Calculated properties

SbAlNP in P222₁ was studied in GGA-PBEsol, where its volume equals 18.2 Å³ per atom.

In experiments on unstrained Ga2O3 (monoclinic, C2/m), the band gap is 4.9 eV. Within HSE, β-gallium oxide (biaxially strained by +1.5% in the (010) plane) is found to have a theoretical band gap of 3.90 eV.

Sr2NiP in Amm2 was studied in SevenNet-0 (machine-learned potential), where its shear modulus (Hill average) equals 16.63 GPa, its Young's modulus (Hill average) equals 43.30 GPa, its Poisson's ratio (Hill average) equals 0.302, its longitudinal speed of sound in a polycrystal equals 3.740 km/s, its transverse speed of sound in a polycrystal equals 1.991 km/s and its elastic Debye temperature equals 222.9 K.

Within GGA-PBEsol, Cs2LaBiS4 in P2/m (on the lattice of Cs2LaBiSe4) (remark: without LO-TO splitting) is found to have a highest zone-center phonon of 228 cm⁻¹.

ScAg₂GaS₄ in I4̄ was studied in MACE-MPA-0 (machine-learned potential), where its elastic constant C44 equals 20.01 GPa, its Poisson's ratio (Hill average) equals 0.383, its longitudinal speed of sound in a polycrystal equals 4.174 km/s, its transverse speed of sound in a polycrystal equals 1.819 km/s and its elastic Debye temperature equals 213.5 K.

Within HSE, LaCuHfS₄ in Imma is found to have a theoretical smallest direct gap of 1.250 eV.

Within r²SCAN, Pt2Cu3Al3 in P-62m is found to have a formation energy of -0.56 eV per atom.

Cs₂SrMnI₂Br₄ in I4/mmm was studied in LDA, where its hole mass (harmonic mean over directions) equals 0.945 m_e and its largest spin moment on one atom equals 4.332 μB.

ordered Mg₀.₅Hg₀.₅S in Pmc2₁ was studied in SCAN+rVV10, where its electron effective mass equals 0.19 electron masses.

Within LDA (VWN), DySc4 in I4/mmm is found to have a magnetic moment of 0.93 μB per atom.

Within r²SCAN, γ-magnesium orthogermanate ((001) in-plane biaxial strain of +2%, no out-of-plane cell relaxation) is found to have a static dielectric constant of 8.7.

Within vdW-DF3-opt2, Al2O3 in R3m (+1.5% biaxial strain in the (0001) plane) is found to have an energy relative to the unstrained cell of 6.738 meV/atom and a mean in-plane stress, positive in tension of 7.642 GPa.

Within BEEF-vdW, AgIn₂Sb in Cm is found to have a density of states within about 0.2 eV of the Fermi level of 0.506 states/eV per atom.

Fe4CoNiB4 in C2/m was studied in HSE, where its volume equals 9.2 Å³ per atom.

Cs₂SeN₂ in R3̄m was studied in PET-MAD-S 1.6+D3(BJ) (machine-learned potential), where its formation energy equals -0.83 eV per atom.

VRu₂Zn in P4/mmm was studied in HSE03, where its density of states within about 0.2 eV of the Fermi level equals 0.491 states/eV per atom and its mean Fermi velocity equals 4.466 10⁵ m/s.

SnPb₃STe₃ in Pmm2 was studied in GGA-PBEsol, where its volume equals 31.5 Å³ per atom.

Within PET-OMat-S (machine-learned potential), InAlS2 in I4/mcm (remark: without LO-TO splitting) is found to have a highest zone-center phonon of 496 cm⁻¹.

Within r²SCAN, V₃Re in Fm3̄m is found to have a volume of 13.5 Å³ per atom.

Within GGA-PBEsol, AlPOTe3 in P1 is found to have a transverse speed of sound in a polycrystal of 1.593 km/s and an elastic Debye temperature of 173.2 K.

Sc₂FeRuIn₂ in Amm2 (+3.6% uniaxial strain parallel to [100]) was studied in MACE-MPA-0 (machine-learned potential) (remark: without LO-TO splitting), where its highest zone-center phonon equals 236 cm⁻¹.

In experiments on unstrained Al (Fm-3m), the band gap is 0 eV (a metal, no gap). Within SCAN, α-aluminum (applied [001]–[110] shear of +1.12%) is found to have a theoretical band gap of 0.00 eV.

Within r²SCAN, Ge₂N₂O in Cmc2₁ (+2% strain along the [010] axis, no transverse cell relaxation) (remark: without LO-TO splitting) is found to have a highest zone-center phonon of 910 cm⁻¹.

calcium pyrovanadate in P1̄ (-1.5% uniaxial strain parallel to [010]) was studied in r²SCAN, where its volume equals 13.0 Å³ per atom.